Computed values

Q: What does PET-OMat-S (machine-learned potential) give for ordered CoGe₀.₅Si₀.₅ (P2₁) ([001], [010] shear strain component = +1.5%)?
A: The strain energy Es is 0.826 meV atom⁻¹ and the τ_shear is 1.499 GPa.

Task: estimate the rev-vdW-DF2 result for Pb1 S2 Zn1 (P6̄m2).
Answer: hole effective mass (harmonic mean over directions) 1.364 m0